zirconium tungsten sulfide ZrW2S6 (C2/m, #12) by r2SCAN+D3(BJ) -> energy of formation -1.09 eV per atom
cesium potassium bromide Cs2KBr3 (P-3m1, #164) by LDA (remark: doubtful: it includes the strain energy of another functional's geometry) -> energy of formation -1.98 eV per atom
niobium tin selenide Nb2SnSe6 (P-3m1, #164) by rev-vdW-DF2 -> energy of formation -0.60 eV per atom
Ti3CoIr2Al6 (Cmmm) by LDA (remark: doubtful: it includes the strain energy of another functional's geometry) -> energy of formation -0.62 eV per atom